Calculated properties

Formula  Space group  Case  Functional  Remark  Result
(010) VTa$_{2}$O$_{6}$ surface  C2/m  3.7 Å thick film  r2SCAN+rVV10  -  electron affinity 3.56 eV
Co$_{2}$RhTi  P4/mmm  neutral $\mathrm{Ti_{Rh}}$ defect, 32-atom cell, μ$_{i}$ = μ$_{i}$(pure element)  rev-vdW-DF2  doubtful: it includes the strain energy of another functional's geometry  formation energy 0.39 eV